First-principles data

According to r²SCAN+rVV10//rev-vdW-DF2, CHOH on the (211) surface of iridium precovered with 9.1 CO species per nm² (supercell area of 1.09 nm²) (remark: the same calculation in rev-vdW-DF2 missed its lab check on clean surfaces) has a ΔEf (vs. CH4(g), H2O(g), H2(g)) of 1.34 eV and a coverage-induced change in adsorption energy from the clean surface (positive if weaker) of 0.87 eV.